Simulation summary

According to r2SCAN+D3(BJ), C18H8N4O2 (C2/m) (at 4 GPa) (remark: doubtful) has a me* of 1.57 m_0.

At the rSCAN level, CdIn2S4 (R-3m, #166) shows a me* of 0.34 m_0. Experiment gives CdIn2S4 (Fd-3m) an electron mass of 0.18 m_e.

According to DFT-PBEsol, Ba3RhC3N3 (P63/m, #176) (+1.6% uniaxial strain along [11-20]) has a me* of 0.75 m_0.

At the DFT-r2SCAN level, Ca2NCl (R-3m, #166) shows a me* of 0.58 m_0.

At the rev-vdW-DF2 level, ZrPt2Se6 (C2/m, #12) (remark: doubtful: the gap is so narrow that the bands may be inverted) shows a me* of 0.58 m_0.

According to rVV10, C10H5ClO3 (P-1) (at 4 GPa) has a me* of 3.06 m_0.

According to DFT-PBEsol, InGa4AlP6 (Pmm2, #25) (+2% uniaxial strain along [001]) has a me* of 0.42 m_0.

At the rSCAN level, alpha-BaZrP2O8 shows a me* of 1.55 m_0.

According to DFT-HSE06, 3R-LaCuO2 (+1.6% biaxial strain in the (10-10) plane, other dimensions held) (remark: doubtful) has a me* of 0.73 m_0.

According to rev-vdW-DF2, Hf2TeSH2Br2 (Pm, #6) (remark: doubtful) has a me* of 0.63 m_0.

At the r2SCAN+rVV10 level, C5H12Te4 (I-4, #82) (remark: doubtful) shows a me* of 1.03 m_0.

According to rev-vdW-DF2, Ge4SeF6 (R3) has a me* of 0.90 m_0.

At the DFT-PBEsol level, Ruddlesden-Popper Sr2SnO4 (I4/mmm) (at 3 GPa) shows a me* of 0.35 m_0.

According to r2SCAN+rVV10, wolframite-type MgMoO4 (P2/c) has a me* of 1.82 m_0.

According to DFT-PBEsol, KLiZn3O4 (Cm) (+0.5% biaxial strain in the (001) plane) has a me* of 0.28 m_0.

At the r2SCAN+D3(BJ)-ATM level, C12H4Cl4S4 (P21/c, #14) (at 3 GPa) (remark: doubtful) shows a me* of 7.46 m_0.